Computed values

crystal	space group	method	r²SCAN orientation-averaged coefficient of linear thermal expansion at room temperature [ppm/K]	r2SCAN Grüneisen parameter γ at room temperature	(∂P/∂T)_V at room temperature (r2SCAN) [MPa/K]
BaSiF6	R-3m	r2SCAN, quasi-harmonic to first order	18.9	1.38	3.37